NiCo2Rb2S4 (#69), neutral vacancy on the nickel sublattice, pure-element reservoirs, 36-atom supercell
functional: r2SCAN meta-GGA
formation energy: 1.68 eV

ordered PbSe0.5Te0.5 (#59), neutral tellurium on the selenium site, pure-element reservoirs, 32-atom supercell
functional: PET-MAD-S 1.6 (machine-learned potential)
formation energy: 0.39 eV

SrAg2InGa (Imm2), neutral Ga interstitial, 25-atom cell, from the pure elements
functional: r2SCAN meta-GGA
formation energy: 0.80 eV

CoCaOS (#36), neutral hydrogen interstitial, pure-element reservoirs, 32-atom supercell
functional: r2SCAN meta-GGA
formation energy: 0.83 eV

Ru5Mo2W (#42), neutral boron interstitial, pure-element reservoirs, 32-atom supercell
functional: r2SCAN+SOC
remark: doubtful: it includes the strain energy of another functional's geometry
formation energy: 0.10 eV

Ag4Au7Pd (#2), neutral vacancy on the gold sublattice (site 3 of 4), pure-element reservoirs, 24-atom supercell
functional: r2SCAN meta-GGA
formation energy: 0.84 eV

InRh4Ca2Sb3 (#115), neutral vacancy on the antimony sublattice (5-fold site), pure-element reservoirs, 30-atom supercell
functional: vdW-DF-C09
remark: doubtful: it includes the strain energy of another functional's geometry
formation energy: 3.59 eV

ZnIr4Ca2P3 (#115), neutral zinc on the phosphorus site (5-fold site), pure-element reservoirs, 30-atom supercell
functional: HSE06 hybrid DFT
remark: doubtful: it includes the strain energy of another functional's geometry
formation energy: 1.12 eV

Nb3VRu4 (P4/mmm), neutral V vacancy, 32-atom cell, from the pure elements
functional: PET-OMat-S (machine-learned potential)
formation energy: 2.15 eV

Zr8C4N3O (#166), neutral vacancy on the carbon sublattice (site 2 of 2), pure-element reservoirs, 32-atom supercell
functional: PET-OMAD-S (machine-learned potential)
formation energy: 1.82 eV

TaSn3S4Se4 (P2/m), neutral S vacancy (next to 3 Sn), 24-atom cell, from the pure elements
functional: HSE06+D3(BJ)
remark: doubtful: it includes the strain energy of another functional's geometry
formation energy: 2.50 eV

TaFe4In (F-43m), neutral Fe-on-Ta antisite, 24-atom cell, from the pure elements
functional: PET-OMat-S (machine-learned potential)
formation energy: 1.44 eV

Ag5Cu2 (C2/m), neutral Cu vacancy, 35-atom cell, Cu-rich
functional: r2SCAN meta-GGA
formation energy: 0.45 eV

BiNbMg14 (#187), neutral vacancy on the magnesium sublattice (next to 10 Mg and 2 Nb), pure-element reservoirs, 48-atom supercell
functional: r2SCAN+SOC
remark: doubtful: it includes the strain energy of another functional's geometry
formation energy: 1.44 eV

GaV3C2 (#194), neutral vacancy on the gallium sublattice, pure-element reservoirs, 48-atom supercell
functional: PET-MAD-S 1.6 (machine-learned potential)
formation energy: 2.70 eV

ZnFr4P2 (#166), neutral vacancy on the zinc sublattice, pure-element reservoirs, 28-atom supercell
functional: r2SCAN+D3(BJ)
remark: doubtful: it includes the strain energy of another functional's geometry
formation energy: 2.72 eV

PdRhIr (#164), neutral iridium on the palladium site, pure-element reservoirs, 54-atom supercell
functional: GGA-PBEsol
formation energy: 0.35 eV

Ga2Ni2ScLa (#164), neutral gallium on the scandium site, pure-element reservoirs, 24-atom supercell
functional: HSE06 hybrid DFT
remark: doubtful: it includes the strain energy of another functional's geometry
formation energy: 0.76 eV

Ge3BiGaTe6 (#8), neutral vacancy on the tellurium sublattice (site 2 of 6), pure-element reservoirs, 33-atom supercell
functional: rVV10
formation energy: 0.95 eV

Ga6P3As2Sb (Pmm2), neutral P vacancy (site 3 of 3), 24-atom cell, from the pure elements
functional: r2SCAN meta-GGA
formation energy: 2.98 eV

Nb2F5 (#229), neutral vacancy on the niobium sublattice, supercell size: 42 atoms, chemical potential limit: Nb-rich
functional: AM05
remark: doubtful: it includes the strain energy of another functional's geometry
formation energy: 3.97 eV

NiIrY2 (#225), neutral vacancy on the iridium sublattice, pure-element reservoirs, 32-atom supercell
functional: optB88-vdW
remark: doubtful: it includes the strain energy of another functional's geometry
formation energy: 2.16 eV

Sn2Si4C3Ge3 (#6), neutral vacancy on the silicon sublattice (site 3 of 4), pure-element reservoirs, 24-atom supercell
functional: DFT-LDA
remark: doubtful: it includes the strain energy of another functional's geometry
formation energy: 0.44 eV

Zn2MgTe3 (#36), neutral vacancy on the tellurium sublattice (site 3 of 3), pure-element reservoirs, 24-atom supercell
functional: r2SCAN+D3(BJ)-ATM
formation energy: 3.61 eV

MgIrCu2 (P4/mmm), neutral Ir vacancy, 32-atom cell, from the pure elements
functional: GGA-PBEsol
formation energy: 1.15 eV

ZnPd5 (#189), neutral vacancy on the zinc sublattice, supercell size: 36 atoms, chemical potential limit: Pd-rich
functional: GGA-PBEsol
formation energy: 1.71 eV

Ga3Au4La2Sb (#115), neutral interstitial gallium, pure-element reservoirs, 30-atom supercell
functional: r2SCAN meta-GGA
formation energy: 1.59 eV

SnRh3 (#194), neutral rhodium on the tin site, supercell size: 24 atoms, chemical potential limit: Sn-rich
functional: SOGGA
remark: doubtful: it includes the strain energy of another functional's geometry
formation energy: 2.26 eV

MoW3Ge2Si6 (#12), neutral vacancy on the germanium sublattice, pure-element reservoirs, 36-atom supercell
functional: GGA-PBEsol
formation energy: 2.01 eV

SnCsF3 (#62), neutral vacancy on the fluorine sublattice (site 2 of 3), pure-element reservoirs, 40-atom supercell
functional: r2SCAN+D3(BJ)-ATM
remark: doubtful: it includes the strain energy of another functional's geometry
formation energy: 5.18 eV

CsBiNb2O7 (Pmc21), neutral O interstitial, 44-atom cell, from the pure elements
functional: r2SCAN+D3(BJ)
formation energy: 0.66 eV

NiCrBaAs2 (#119), neutral vacancy on the barium sublattice, pure-element reservoirs, 25-atom supercell
functional: PET-OMat-S (machine-learned potential)
formation energy: 2.26 eV